DFT results

| Compound | Space group | System | Theory | Isotropic average of the lattice thermal conductivity κ_l at 300 K from MLP-based BTE calculations [W/mK] | κ_L along the highest-κ_L direction (BTE, MLIP, 300 K) [W/mK] | min. principal κ_L (300 K, BTE, MLIP) [W/mK] | Lattice thermal conductivity anisotropy ratio κ_max/κ_min at 300 K (BTE, machine-learned potential) | Directionally averaged lattice thermal conductivity κ_L of the isotopically pure crystal at 300 K from the phonon BTE with an ML potential [W/mK] | Mode-averaged relative phonon linewidth ⟨Γ/ω⟩ (MLFF + BTE, 300 K) [%] |
|---|---|---|---|---|---|---|---|---|---|
| Ca2ScInS4 | Cmmm | temperature: 300 | Boltzmann equation in PET-MAD, on a structure that the potential relaxed and DFT didn't | 3.43 | 4.25 | 3.00 | 1.42 | 3.46 | 2.00 |
| Cs2TlBiTe3 | P213 | temperature: 300 | Boltzmann equation in PET-MAD, on a structure that the potential relaxed and DFT didn't | 0.25 | 0.25 | 0.25 | 1.00 | 0.25 | 5.36 |
| Ca2VO4Cl | Pbcm | temperature: 300 | Boltzmann equation in PET-OMat, on a structure that the potential relaxed and DFT didn't | 1.36 | 1.71 | 0.99 | 1.73 | 1.37 | 5.38 |
| Al4CON2 | I-42m | temperature: 300 | Boltzmann equation in PET-MAD, on a structure that the potential relaxed and DFT didn't | 88.21 | 89.88 | 84.86 | 1.06 | 88.34 | 0.32 |
| Mg3FeO4 | Pm-3m | temperature: 300, grain: 20 | Boltzmann equation in PET-OMat, on a structure that the potential relaxed and DFT didn't | 17.83 | 17.83 | 17.83 | 1.00 | 18.30 | 1.95 |
| NaCaLuZn3O6 | P212121 | temperature: 300 | Boltzmann equation in PET-MAD, on a structure that the potential relaxed and DFT didn't | 1.73 | 1.90 | 1.57 | 1.21 | 1.73 | 4.05 |
| LiBS2 (lithium metathioborate) | I-42d | temperature: 300 | Boltzmann equation in PET-MAD, on a structure that the potential relaxed and DFT didn't | 13.27 | 13.68 | 12.46 | 1.10 | 13.61 | 1.12 |
| BeSnAs2 | I-42d | temperature: 300 | Boltzmann equation in PET-MAD, on a structure that the potential relaxed and DFT didn't | 25.39 | 26.07 | 24.01 | 1.09 | 26.97 | 0.29 |